Compound  Space group  Case  Theory  Result
Cs2ScCl5  P4/mmm  I substituting for Cl (6-fold site), 1 in 20  DFT-r2SCAN  lattice constant a 7.532 Å; lattice constant c 5.213 Å; mean distance from the doped site to its 2 nearest neighbours 2.871 Å; change in volume per atom 4.226 %
monoclinic Sb2AsS2  C2/m  2D form, 3-layer  r2SCAN+D3(BJ)+SOC  ionization potential 4.51 eV
tetragonal ScGeO  P4/nmm  (100) surface, 7.4-Å-thick slab  WC  work function 3.95 eV
rhombohedral IrPd3As8  R-3  Sb substituting for As (Sb(As)) (next to 1 As and 3 Pd), 1/16 substitution  PET-OMat-S (machine-learned potential)  substitution energy 0.20 eV